r2SCAN+rVV10 run on polar o-HfO2 with 6.25% of the cations replaced by Ti, (001) film with εxx = εyy = -1% in the film plane, one Hf30Ti2O64 SQS supercell, all polar units switched together via the tetragonal phase finished: VTS per cation = 32.42 Å^3, calculated bandgap (at the transition state) = 3.50 eV